Q: What does DD-r2SCANH give for AlBr₅ClRb (space group P1, No. 1)?
A: The calculated band gap is 5.16 eV.